r2SCAN-D4//ωB97X-D3(BJ) run on reaction TiCl3I(g) → TiCl2I(g) + Cl(g) (remark: not checked against measurements) finished: dissociation energy at 0 K = 4.16 eV
DFT-HSE06 run on monoclinic O2Zr (P2_1/c), point defect Cr_Zr, spin magnetic moments of 0 and 1 μB in charge states +2 and +1, respectively (remark: the same atoms are lower as another defect; the spin is unsure; a lower electronic state was found; such values missed their lab check) finished: structural relaxation energy of the q = +2 state from the atomic positions of the q = +1 state = 1.18 eV, SHR in charge state +2, from the geometry of charge state +1 = 27, effective phonon frequency ħΩ for charge state +2 in the +2/+1 configuration coordinate diagram = 38 meV, structural relaxation energy of the q = +1 state from the atomic positions of the q = +2 state = 1.25 eV, SHR in charge state +1, from the geometry of charge state +2 = 38, effective phonon frequency ħΩ for charge state +1 in the +2/+1 configuration coordinate diagram = 28 meV
r2SCAN+rVV10 run on free-standing (110) film of 10 cation layers cut from zinc blende (F-43m) ZnO, orientation given in the axes of a 4.5 × 4.5 × 4.5 Å cell, both faces clean (remark: not checked against measurements) finished: average surface M–O_3c bond length = 1.89 angstrom, mean Bader charge qB of μ_3-O at the surface = -1.21 e
harmonic transition-state theory on RPBE//rev-vdW-DF2 run on reaction Co(iPr-amd)2* + O* → Co(iPr-amd)* + CH3CH(CH3)NC(CH3)(O)NCH(CH3)CH3* on Co(0001), iPr-amd: N,N'-diisopropylacetamidinate (remark: the barrier may be far too high, as the path may not begin at the reactant's lowest pose; only an estimate, as no saddle converged) finished: log10 of the site-normalized forward rate constant in s⁻¹ at unit coverages, 200 °C = -31.1, log10 of the site-normalized forward rate constant in s⁻¹ at unit coverages, 300 °C = -23.8, log10 of the site-normalized forward rate constant in s⁻¹ at unit coverages, 400 °C = -18.7, log10 of the reverse reaction rate per site in s⁻¹ at unit coverages and 300 °C = -15.4
DFT-PBEsol run on a 2-atom Pt cluster on a free monolayer of MoS2, with one top S in 16 missing, lowest form found, unreacted with the surface (remark: the same calculation in r2SCAN+rVV10 missed its lab check; a much lower form may have been missed; the program warned about an electronic state; the flat form isn't level) finished: Eb/n relative to isolated gas-phase atoms (positive = bound) = 4.96 eV
PBE0-D3(BJ) run on gas-phase reaction BiEt3 → BiEt2 + Et finished: R(Bi-C_LG) in the reactant, LG = leaving group = 2.270 angstrom, overall Wiberg-Mayer bond order between the leaving ligand and the rest of the complex = 0.93, relaxed force constant of the bond that breaks = 170 N/m, sum of Bader atomic charges over the leaving ligand in the reactant = -0.29 e, De to unrelaxed fragments = 247 kJ mol⁻¹
DFT-PBEsol run on S atom at the [1-210]-axis symmetric tilt grain boundary on the (10-11) plane of hcp Ru, one impurity atom per 0.66 nm² (remark: the same calculation in r2SCAN missed its lab check) finished: segregation energy at the most stable site, relative to a substitutional site in bulk Ru (negative = favorable segregation) = -1.11 eV
detailed balance with unit sticking on optB88-vdW//rev-vdW-DF2 run on HMe-amd adsorbed on Al/Sc-terminated Al3Sc(111), HMe-amd: N,N'-dimethylacetamidine (remark: the same calculation in rev-vdW-DF2 missed its lab check on binding energies) finished: common logarithm of the desorption rate coefficient k_des in s⁻¹ at 200 °C = 0.9, common logarithm of the desorption rate coefficient k_des in s⁻¹ at 300 °C = 4.2, common logarithm of the desorption rate coefficient k_des in s⁻¹ at 400 °C = 6.4
ωB97X-D3(BJ) run on gaseous Zn(Me-amd)2⁺, doublet, cation of: bis(N,N'-dimethylacetamidinato)zinc finished: shortest central atom–ligand distance d(Zn–N) = 1.980 angstrom, max. central atom-ligand distance d(Zn-N) = 2.130 angstrom, smallest nitrogen–zinc–nitrogen angle = 61 deg, largest N–Zn–N bond angle = 136 deg
harmonic transition-state theory on rev-vdW-DF2 run on decomposition of surface-bound SiFN(CH3)2 to surface-bound N(CH3)2 and SiF on silicon-terminated NbSi2(10-12) (remark: this method missed its lab check on barriers; the barrier may be too low, as DFT didn't follow the whole path) finished: log₁₀ of the forward rate constant kf (s⁻¹) at 200 °C = 9.8, log₁₀ of the forward rate constant kf (s⁻¹) at 300 °C = 10.4, log₁₀ of the forward rate constant kf (s⁻¹) at 400 °C = 10.9, log10 of the reverse reaction rate per site in s⁻¹ at unit coverages and 300 °C = 7.1
r2SCAN+rVV10 run on Pca2₁ HfO2 with 6.25% Si on the cation sites, (001)-oriented film, ε = -3% (biaxial), one Hf30Si2O64 special quasirandom structure, monodomain, x1 along the long cell axis, x3 along P referenced to fluorite (remark: not checked against measurements; functionals disagree widely) finished: piezoelectric constant e33 = 0.03 C m⁻²
PBEsol on r2SCAN geometries run on an extra Mo atom in amorphous Pd80Si20, relaxed from the largest voids, mean over sites (remark: not checked against measurements; a learned potential made the glass) finished: solution energy with respect to elemental bulk Mo = 1.26 eV
HSE06-D3(BJ)//r2SCAN+rVV10 with a ωB97M-V cluster correction run on (0001) surface of β-Si3N4 with 6.0 NH2 nm⁻² and 6.0 NH nm⁻², etch step (*N)2(*NH)SiF + H(g) → (*N)2SiF• + *NH2 (H• breaking the Si-N back bond (to *NH), from the N side), A = 1.50 nm² per surface cell (remark: not checked against measurements) finished: adsorption energy E_ads prior to reaction, with negative values for exothermic adsorption = 0.02 eV
optB88-vdW//rev-vdW-DF2 run on SiHI3 on the Si-terminated C49-TiSi2(021) surface (a < c < b) (remark: the same calculation in rev-vdW-DF2 missed its lab check on binding energies) finished: ΔG_ads (harmonic approximation, 200 °C, 10 Pa) = 0.60 eV, ΔG_ads (harmonic approximation, 300 °C, 10 Pa) = 0.86 eV, ΔG_ads (harmonic approximation, 400 °C, 10 Pa) = 1.12 eV
rev-vdW-DF2 run on Rh(CH3)(PF3)2 on the (111) surface of rhodium finished: net atoms-in-molecules (AIM) charge of the adsorbate = 0.02 e, work function change upon adsorption at one adsorbate per 1.57 nm² = -0.01 eV, harmonic ν_max of the adsorbate = 3045 cm⁻¹
HSE06-D3(BJ) on r2SCAN+rVV10 geometries run on one HCl molecule on free-standing monolayer h-BN with a triangular nine-atom hole (six B and three N) whose 9 rim atoms each carry one H, bound by physisorption (remark: the molecule can also react with the sheet) finished: theoretical Eg at Γ (96-atom periodic sheet) = 5.46 eV
HSE06-D3(BJ)//r2SCAN+rVV10 run on a-SiO2 with an OH site density of 4.1 sites/nm², tetrakis(tert-butoxo)hafnium adsorbed on a full inhibitor layer of trimethoxy(propyl)silane (bound by Si(nPr)(OMe)3 + H* → SiC5H13O2* + CH4O; 2.8 per nm²), less one molecule per cell,, slab cell with a surface area of 1.45 nm² (remark: not checked against measurements; crowded by its periodic images; one patch of a glass that a learned potential made; the slab has a lower form) finished: E_ads of the molecule (negative = bound) = -1.02 eV
PBEsol on rescaled r2SCAN geometries (VASP) run on CSi (P6_3mc), Sc_Si at a triple Shockley stacking fault (3SSF) of type (5,3) on (0001), 4H polytype, Zhdanov notation read towards the Si face, charge state -1, referenced to its bulk cubic site on the lower-energy side of the polar fault (remark: not checked against measurements; uncertain by about 0.01 eV from the potential step across the fault) finished: site energy at 0.9 Å from the fault center toward the anion face (cubic stacking) = 0.290 eV, E_seg (hexagonal stacking, 1.6 Å from the fault midplane toward the cation face) = 0.293 eV, E_site at d = 4.1 Å from the fault center (cation-face side, cubic layer) = 0.086 eV
transition-state theory on ωB97M-V//r2SCAN+rVV10 run on a-Al2O3 with an OH site density of 7.2 sites/nm², reaction [C6H13S]* + MoO2Cl2 → Cl* + [C6H13S]MoO2Cl at a full inhibitor layer of hexanethiol (bound by HexSH + OH* → C6H13S* + H2O; 4.5 per nm²), supercell area 1.11 nm², p_gas = 10 Pa (remark: not checked against measurements; from a constrained structure, not a true saddle; one patch of a glass that a learned potential made; the separated products may be too high; the slab has a lower form; with estimated vibrations) finished: log10(r_net / s⁻¹) per site at 250 °C, competing reactions neglected = -0.4, log10(r_net / s⁻¹) per site at 400 °C, competing reactions neglected = -0.4, log10(r_net / s⁻¹) per site at 550 °C, competing reactions neglected = -0.3
r2SCAN-D4/SMD//B3LYP-D4 with no outer waters and a literature proton hydration energy run on acid dissociation equilibrium [Fe(NH3)2(H2O)4]³⁺ ⇌ [Fe(NH3)2(OH)(H2O)3]²⁺ + H⁺ in water (remark: the same calculation in ωB97M-V/SMD missed its lab check; the method's mean absolute error on like measurements is 4.0 log units) finished: −log₁₀ Ka (T = 25 °C) = -6.8
rev-vdW-DF2 run on SiH2(NEt2)2 adsorbed on bare CoSi2(111), ending in a Si-Co-Si trilayer, molecular adsorption, coverage 0.91 nm⁻² (remark: partly dissociated, with a bond stretched by over 18%; at best metastable, as a reacted form is lower in r2SCAN+rVV10) finished: shortest adsorbate–surface Si–Co distance = 2.34 angstrom
DFT-r2SCAN run on amorphous Ga2O3, Ga atom (neighbours O at 1.86, 1.86, 1.89 and 1.90 Å; nearest metal Ga at 2.90 Å; 2.35 Å from the defect) at interstitial H (charge 0; as a hydroxyl; nearest metals Ga at 2.4 Å, Ga at 2.6 Å, Ga at 2.6 Å, Ga at 3.2 Å and Ga at 3.2 Å) (remark: a learned potential made the glass; this form is never the stable one in HSE06) finished: s-channel spin population in the atom's projector augmented-wave sphere = 0.004 electrons, l = 1 projected spin population in the atom's PAW augmentation sphere = -0.002 electrons, atomic d spin population ρd within the PAW radius = 0.001 electrons
HSE06 on r2SCAN geometries run on amorphous InGaZnO4 of low density (5.53 g/cm³), O atom (bonded to 2 In and 2 Zn at 1.89 to 2.38 Å), defect-free, quenched sample 1 (remark: such values missed their lab check; a learned potential made the glass; the sign means little, as η is near 1) finished: ¹⁷O QCC (C_Q) = -2.25 MHz
RPBE run on atomic O adsorbed on TiN(111), with a full layer of O in the places of the next N, and H on one O in three, coverage 1.08 per nm² (remark: not checked against measurements; an idealized termination; a bond of the surface opens) finished: E_slab+ads − E_slab − E_ads,free = -6.19 eV, ΔE_ads relative to ½ O2(g) = -3.29 eV